DFT results

Within DFT (r2SCAN), FeGaB (space group Cmcm) is found to have a volume of 11.3 Å^3/atom.

ZrRu2O5 (space group Pmn2_1) was studied in DFT (r2SCAN), where its volume equals 11.7 Å^3/atom.

Within r2SCAN+rVV10, ZrV2S5 (space group P-1) is found to have a formation energy from the elements of -1.40 eV per atom.

Within r2SCAN+rVV10, NbPd3Te3 (space group Pmmn) is found to have a formation energy from the elements of -0.36 eV per atom.

Sr8Mo8O23 (space group I4/mmm) was studied in DFT (r2SCAN), where its formation energy from the elements equals -2.57 eV per atom.

Within DFT (r2SCAN), CaGeO2(O2) (space group Pmma) is found to have a crystal density of 4.59 g/cm3, a signed distance to the hull of all other phases (positive above) of 234 meV per atom and a cohesion energy of 4.77 eV per atom.

Li4NbO5 (space group P-1) was studied in hybrid DFT (HSE06), where its volume equals 9.3 Å^3/atom.

Within PBEsol+DMFT at 600 K with a fixed double counting, V3Mn4Ga (space group R-3m) is found to have a percentage of magnetic-ion-derived states at the poorer edge of the DMFT gap E_g, reported as 0 if E_g is zero or set by a wide band of 0.00 %.

Pt3C (space group C2/m) (nonmagnetic calculation) was studied in DFT (r2SCAN), where its crystal density equals 17.40 g/cm3, its cohesion energy equals 6.10 eV per atom and its DOS at E_F equals 0.787 per eV per atom.

Ni2CrGeO6 (space group P1) was studied in r2SCAN+U, where its formation energy from the elements equals -1.67 eV per atom.

Within DFT (r2SCAN), Y3Cu4 (space group Immm) is found to have a formation energy from the elements of -0.23 eV per atom.

Within DFT (r2SCAN), LaMnSiO5 (space group C2/c) (remark: not an altermagnet) is found to have a spin polarisation of the current along its most favourable direction of 0.00 %, a largest altermagnetic splitting between spin-up and spin-down bands of 0.00 eV and an average altermagnetic spin splitting of 0.000 eV.

Tl3LuCd4Zn6Mn2Sc2S18 (space group P-3m1) was studied in DFT (r2SCAN), where its formation energy from the elements equals -1.14 eV per atom.

HgMoSe2 (space group R3m) was studied in AFQMC on cohesion (with the RPA's size correction), where its AFQMC atomization energy per atom equals 3.77 eV per atom and its ratio of the correlation contribution to the total cohesive energy equals 90 %.

CdAl2GeP4 (space group I-4) was studied in DFT (r2SCAN), where its crystal density equals 3.52 g/cm3, its signed distance to the hull of all other phases (positive above) equals 29 meV per atom and its cohesion energy equals 3.64 eV per atom.

TiO2 (space group C2) was studied in DFT (r2SCAN), where its bulk modulus K equals 35 GPa. In experiments on TiO2 (rutile, P42/mnm), the bulk modulus is 216 GPa.